compound; space group; case; theory; calculated bandgap energy [eV]; experiment
AuCaF5; P-1, triclinic; -; DFT-HSE06; 4.8; -
Sb2Se3; P21/m, monoclinic; -; DFT-PBEsol; 0.0; Sb2Se3 (phase not stated): band gap 1.2 eV (direct, approximate)
CuSe2Zr; P-3m1, trigonal; with the lattice vectors of LiZrSe2; DFT-PBEsol; 0.0; -
LaMo2N6Y; Pm, monoclinic; uniaxially strained by +2.4% along [001], zero transverse strain; DFT-HSE06; 2.2; -
BaMoO4; Cmcm; on the lattice of SrMoO4; DFT-HSE06; 5.3; unstrained BaMoO4 (scheelite, I41/a): optical gap 4.47 eV (powder, ball-milled 30 min at 850 rpm, crystallite size 27 nm, UV-Vis absorption)
BaSnN2; P4/nmm; -; DFT-HSE06; 1.0; -
CdGa2Se2Te2; C2, monoclinic; -; GW (G0W0 from r2SCAN); 2.2; -
In2NP; P3m1, trigonal; under 1.5 GPa; DFT-HSE06; 0.0; -
CN2O2Y2; P-3m1, trigonal; -; DD-RSH-CAM; 6.2; -
Pd7Ti; Fm-3m, cubic; ε_biax = +3% in the (001) plane, all other strains zero; r2SCAN+SOC; 0.0; -
LaAg2GeSi; I4mm; +1.2% biaxial strain in the (001) plane; DFT-HSE06; 0.0; -
AsIn3P2; Pmm2, orthorhombic; -; DFT-HSE06; 1.0; -
B3 AlP; -; (110) biaxial strain, ε = -0.5%; TASK; 2.4; unstrained AlP (F-43m): band gap 2.45 eV (300 K, indirect)
Br6CsI; R-3m, rhombohedral; -; DFT-HSE06; 1.9; -
wolframite InO4Ta; -; -; DFT (LDA); 3.7; -
rutile O2V; P42/mnm, tetragonal; -; LDA+U; 0.0; O2V (phase not stated): band gap 0.6 eV (insulating phase)
CsCuK4O2S; P4/mmm, tetragonal; -; GW (G0W0 from PBEsol); 2.5; -
Br2Cs3F; P-3m1, trigonal; -; BLYP; 4.2; -
Bi2Ca2O2Sr3; P-4m2, tetragonal; -; DFT-HSE06; 1.2; -
CsGaSe2; C2/c, monoclinic; -; B3PW91; 3.9; -
Be2HgZnSe4; Cm; +1.8% shear strain between [100] and [010]; DFT-HSE06; 2.1; -
ClF2K; P63/mmc, hexagonal; -; DFT (LDA); 2.9; -
ordered Sn0.5Ge2.5N4; F-43m, cubic; (001) biaxial strain, ε = +0.8%; HISS; 3.8; -
Al2O3S3Si2; P1, triclinic; -; DFT-PBEsol; 2.4; -
O6PbSc2Ti; R3, rhombohedral; -; DFT-HSE06; 3.8; -
ordered AgScSe0.5S0.5Te; P1, triclinic; with the lattice vectors of Ag2In2SeSTe2; DFT-r2SCAN; 1.6; -
Ni3Pb; P63/mmc, hexagonal; -; MS-B86bl; 0.0; -
AgAl2S3I; Cm; -; DFT-r2SCAN; 2.4; -
Bi6O12W; R-3, rhombohedral; strained +4.5% in shear between [1-100] and [11-20]; DFT (LDA); 2.3; -
CoMn; Pmma, orthorhombic; under 4 GPa; DFT-HSE06; 0.0; -
ordered InP0.5As0.5; P3m1, trigonal; -; HSEsol; 0.7; -
Mg2S3Zn; P-3m1, trigonal; -; HSE12s; 2.7; -